r2SCAN+rVV10 gives the (001) face of Sc2Mg2Ni (I4/mmm) (non-spin-polarized) a γ_surf of 0.95 J m⁻². r²SCAN predicts that the (001) face of Na7Sr8Mn8SnH48 (Cm) (remark: may be polar) has a γ_surf of 0.38 J m⁻². r²SCAN gives the (001) face of Ba2Rh2Sn (Immm) a γ_surf of 0.47 J m⁻². r2SCAN+rVV10 gives the (021) face of Ag8Hg4Sn3MoSe16 (Cm) a γ_surf of 0.28 J m⁻². r²SCAN predicts that the (213) face of chalcopyrite ZnSnP2 (remark: may be polar) has a γ_surf of 0.98 J m⁻². r²SCAN predicts that the (010) face of YTa3N6 (Pmc21) (remark: perhaps lowered by a distortion) has a γ_surf of 1.33 J m⁻². r²SCAN predicts that the (10-11) surface of ZrTe (P-6m2) has a γ_surf of 1.10 J m⁻². r²SCAN gives the (211) face of Zr4PtAl (I422) a γ_surf of 1.72 J m⁻². r²SCAN gives the (011) face of Ta3Nb2Ge4 (P21/c) a γ_surf of 1.75 J m⁻². r²SCAN gives the (001) surface of CuIn3Sb2Te2 (P-4m2) a γ_surf of 0.25 J m⁻². r²SCAN gives the (10-11) face of Ag24S8ClF7 (R3) a γ_surf of 0.27 J m⁻². r²SCAN gives the (310) surface of spinel MgSc2Se4 (Fd-3m) a γ_surf of 0.65 J m⁻². r²SCAN predicts that the (107) face of Ta3Mo4 (I4/mmm) has a γ_surf of 2.97 J m⁻². r²SCAN gives the (100) face of Y3NiPt (P21/m) (non-spin-polarized) a γ_surf of 0.92 J m⁻². r2SCAN+rVV10 predicts that the (010) face of Ag5Ga (C2/m) has a γ_surf of 1.28 J m⁻². r²SCAN predicts that the (10-1) face of HfTi4N6 (C2/m) has a γ_surf of 1.16 J m⁻².